According to HISS+SOC, LaThN$_2$I (No. 11) has a transverse speed of sound in a polycrystal of 1.740 km/s and an elastic Debye temperature of 196.1 K.
At the PBEsol level, TaW$_2$Cr intermetallic (No. 44) shows a transverse speed of sound in a polycrystal of 2.702 km/s and an elastic Debye temperature of 364.2 K.
According to MACE-MPA-0 (machine-learned potential), Sr4PdPt3As4 (C2) has a transverse speed of sound in a polycrystal of 1.941 km/s and an elastic Debye temperature of 224.6 K.
According to vdW-DF-C09, TiIr intermetallic (No. 65) has a transverse speed of sound in a polycrystal of 2.452 km/s and an elastic Debye temperature of 335.6 K.
According to MACE-MPA-0 (machine-learned potential), Cs$_2$PdPt$_2$Se$_4$ (cesium palladium platinum selenide) (No. 69) has a transverse speed of sound in a polycrystal of 0.954 km/s and an elastic Debye temperature of 101.8 K.
According to PET-OMat-S (machine-learned potential), InSScSe3Zn (P1, no. 1) has a transverse speed of sound in a polycrystal of 1.664 km/s and an elastic Debye temperature of 182.9 K.
According to PET-OMAD-S (machine-learned potential), Sc$_4$Te$_5$S (No. 2) has a transverse speed of sound in a polycrystal of 2.458 km/s and an elastic Debye temperature of 270.5 K.
According to PET-MAD-S 1.6 (machine-learned potential), Rb$_2$Ra$_2$SO$_2$ (No. 12) has a transverse speed of sound in a polycrystal of 1.750 km/s and an elastic Debye temperature of 182.5 K.